Computed values

Formula & Symmetry & Theory & Hill shear modulus [GPa] & Young's modulus (Voigt–Reuss–Hill average) [GPa] \\
\hline
TiPdAlAs & Pmn21 & PET-OMat-S (machine-learned potential) & 30.86 & 84.31 \\